| Compound | Symmetry | Case | Theory | Remark | Result | expt. |
|---|---|---|---|---|---|---|
| Ru2GeSi | #4 | uniaxial [010] strain of +1.5% | PET-OMat-S (machine-learned potential) | without LO-TO splitting | highest optical phonon frequency at Γ 407 cm^-1 | - |
| Ni2AlGe | #225 | - | PET-OMat-S (machine-learned potential) | - | formation energy from the elements -0.37 eV per atom | - |
| copper (Cu) | - | - | DFT-PBEsol | - | lattice constant a 3.554 angstrom; ρ 9.400 g/cc; average distance from each atom to its closest neighbor 2.513 angstrom | a = 3.61 Å (fcc, 298 K), density = 8.94 g/cm³ (ccp, 293 K) |
| Lu2GaAlS5O | #8 | - | DFT-PBEsol | doubtful | m_h* (harmonic average over directions) 0.553 m_0 | - |
| NbWCo6 | #187 | - | DFT (LDA) | - | formation energy from the elements -0.24 eV per atom | - |
| MgSnS2 | #123 | - | DFT-PBEsol | - | density of electronic states g(E) within roughly 0.2 eV on either side of the Fermi level 0.059 states/eV per atom; G_VRH 37.27 GPa; VRH-averaged elastic modulus E 93.74 GPa; C11 111.1 GPa; C12 64.26 GPa; C13 19.24 GPa | - |
| lanthanum disilicide (LaSi2) | #139 | - | DFT-r2SCAN | - | lowest optical phonon frequency at Γ (imaginary shown as negative) 177.5 cm^-1 | - |
| ZrSn2S6 | #12 | -1.5% (001) biaxial strain | DFT (LDA) | - | CBM effective mass 0.66 m_0 | - |
| KNa2PS4 | #121 | - | DFT-PBE | - | bulk modulus B_0 23 GPa | - |
| Cd4HgS5 | #44 | - | DFT (LDA) | - | formation energy from the elements -0.70 eV per atom | - |
| BiSbSe2Te | #160 | - | SevenNet-0+D3(BJ) (machine-learned potential) | - | lowest optical phonon frequency at Γ (imaginary shown as negative) 38.85 cm^-1 | - |
| CsSn2AsBr2 | #187 | - | DFT-PBEsol | - | ρ 5.186 g/cc; average distance from each atom to its closest neighbor 3.138 angstrom; lattice constant a 4.223 angstrom; c lattice constant 12.54 angstrom; average nearest-neighbor distance at the 6-coordinate Cs site 3.456 angstrom | - |
| Sr2TiRuO6 | #123 | under biaxial strain of +3.6% in the (100) plane, other dimensions fixed | DFT-PBEsol | - | density of electronic states g(E) within roughly 0.2 eV on either side of the Fermi level 0.359 states/eV per atom; near-E_F spin polarization 16.47 %; highest spin magnetic moment among all atomic sites 0.402 μ_B | - |
| SnGe4 | R3m | +2.4% biaxial strain in the (010) plane | DFT-PBE | - | c lattice constant 52.66 angstrom; ρ 4.997 g/cc; average distance from each atom to its closest neighbor 2.561 angstrom; shortest Ge–neighbor distance in the first coordination shell 2.526 angstrom; longest Ge–neighbour distance in the first coordination sphere 2.733 angstrom; strain along the (010) plane normal -1.500 % | - |
| hexagonal boron nitride | - | under 1.5 GPa | DFT (LDA) | - | CBM effective mass 0.44 m_0 | - |
| NaCuS | #129 | +1% (001) biaxial strain | DFT-r2SCAN | - | lowest optical phonon frequency at Γ (imaginary shown as negative) 75.06 cm^-1 | - |
| zirconium disilicide (ZrSi2) | #225 | - | DFT (LDA) | - | density of electronic states g(E) within roughly 0.2 eV on either side of the Fermi level 0.947 states/eV per atom; ⟨v_F⟩ 4.612 10⁵ m/s | - |
| MoSi3C4 | #8 | uniaxially strained by -3% along [001], zero transverse strain | DFT-PBE | doubtful: the average over energy may be far from the value at the Fermi level itself, and can even change the other way | density of electronic states g(E) within roughly 0.4 eV on either side of the Fermi level 0.237 states/eV per atom | - |
| TaRhCo2 | P4/mmm | +1.5% biaxial strain in the (100) plane, other dimensions held | DFT-PBEsol | - | density of electronic states g(E) within roughly 0.2 eV on either side of the Fermi level 0.898 states/eV per atom; ⟨v_F⟩ 2.921 10⁵ m/s; strain energy 10.15 meV/atom; average in-plane stress (tensile positive) 8.578 GPa | - |
| ferroelectric lithium metaniobate | - | -1% (10-10) biaxial strain | DFT (LDA) | - | strain energy 1.746 meV/atom; average in-plane stress (tensile positive) -2.788 GPa | - |
| SnAg2In | #225 | under 12 GPa | DFT-PBE | - | lattice constant a 6.765 angstrom; ρ 9.637 g/cc; average distance from each atom to its closest neighbor 2.929 angstrom | - |
| zirconium chloride (ZrCl4) | #13 | applied [010]–[001] shear of +0.75% | HSE06@PBE | - | calculated energy band gap 5.17 eV | - |
| CdHg2ZnS4 | #8 | applied [010]–[100] shear of +1.5% | GLLB-SC | - | calculated energy band gap 1.08 eV | - |
| Ru6Ge2Si | #174 | - | DFT-PBE | - | V/N 14.3 Å^3/atom | - |